polar orthorhombic HfO₂ with Ti substituting for 25% of the cations, stress-free, one quasi-random Hf24Ti8O64 cell, single domain, axis 1 the long one and 3 along the polarization as counted from fluorite by r2SCAN+rVV10 (remark: not checked against measurements) => piezoelectric modulus e33 -2.07 C/m², piezoelectric modulus e31 -4.15 C/m², piezoelectric modulus e32 -2.63 C/m², piezoelectric modulus e15 -0.84 C/m², piezoelectric modulus e24 0.77 C/m²
wurtzite-structure GaN containing 25 at.% calcium and 25 at.% silicon relative to total cations, stress-free, one quasi-random Ga24Ca12Si12N48 cell, single domain by HSE06 (remark: not checked against measurements) => piezoelectric modulus e33 1.22 C/m², piezoelectric modulus e31 -0.33 C/m², piezoelectric modulus e15 -0.21 C/m², substrate-clamped piezoelectric coefficient (e31,f) -0.81 C/m²
In-doped polar orthorhombic HfO₂ (Pca2₁) with In on 6.25% of cation sites and charge-compensating vacancies on 1.56% of O sites, (001) film at +2% biaxial strain, one quasi-random Hf30In2O63 cell, single domain, axis 1 the long one and 3 along the polarization as counted from fluorite by PBEsol (remark: not checked against measurements) => piezoelectric modulus e33 -1.76 C/m², piezoelectric modulus e31 -2.62 C/m², piezoelectric modulus e32 -1.53 C/m², piezoelectric modulus e15 -0.44 C/m², piezoelectric modulus e24 0.47 C/m²
wurtzite-structure ZnO containing 4.17 at.% sodium and 4.17 at.% gallium relative to total cations, stress-free, one quasi-random Zn44Na2Ga2O48 cell, single domain by r2SCAN+rVV10 (remark: not checked against measurements) => piezoelectric modulus e33 1.31 C/m², piezoelectric modulus e31 -0.64 C/m², piezoelectric modulus e15 -0.51 C/m², substrate-clamped piezoelectric coefficient (e31,f) -1.34 C/m²
wurtzite-structure AlN containing 25 at.% zinc and 25 at.% germanium relative to total cations, stress-free, one quasi-random Al24Zn12Ge12N48 cell, single domain by PBEsol (remark: not checked against measurements) => piezoelectric modulus e33 0.98 C/m², piezoelectric modulus e31 -0.48 C/m², piezoelectric modulus e15 -0.33 C/m², substrate-clamped piezoelectric coefficient (e31,f) -0.74 C/m²
wurtzite AlN with Mg on 25% of the cation sites and Ta on 12.5% of the cation sites, (0001) film at +2% biaxial strain, one quasi-random Al30Mg12Ta6N48 cell, single domain by r2SCAN+rVV10 (remark: not checked against measurements) => piezoelectric modulus e33 2.80 C/m², piezoelectric modulus e31 -0.47 C/m², piezoelectric modulus e15 -0.13 C/m², substrate-clamped piezoelectric coefficient (e31,f) -2.33 C/m²
wurtzite GaN doped with 25% Sc on the cation sites, (0001) film at 0% biaxial strain, one quasi-random Ga36Sc12N48 cell, single domain by r2SCAN+rVV10 (remark: not checked against measurements) => piezoelectric modulus e33 1.52 C/m², piezoelectric modulus e31 -0.53 C/m², piezoelectric modulus e15 -0.27 C/m², substrate-clamped piezoelectric coefficient (e31,f) -1.21 C/m²
o-HfO₂ (Pca2₁, polar), (011) film at -2% biaxial strain, single domain, axis 1 the long one and 3 along the polarization as counted from fluorite by r2SCAN (remark: not checked against measurements) => piezoelectric modulus e33 -1.24 C/m², piezoelectric modulus e31 -1.09 C/m², piezoelectric modulus e32 -1.24 C/m², piezoelectric modulus e15 -0.05 C/m², piezoelectric modulus e24 0.80 C/m²